{"compound": "amorphous form of InGaZnO4", "system": "O atom (bonded to 1 In, 1 Ga and 1 Zn; 3.41 Å from the defect) at interstitial H (charge -1; as a hydroxyl; nearest metals Zn at 2.4 Å, Ga at 2.4 Å, Zn at 2.7 Å, In at 3.1 Å and In at 3.3 Å)", "method": "r2SCAN", "remark": "such values missed their lab check; a learned potential made the glass; metals trap two of the electrons, and in HSE06 such forms are almost never as stable as charge +1; includes a lasting rearrangement of the glass", "¹⁷O quadrupole coupling constant (C_Q) [MHz]": 3.91, "ηQ": 0.26}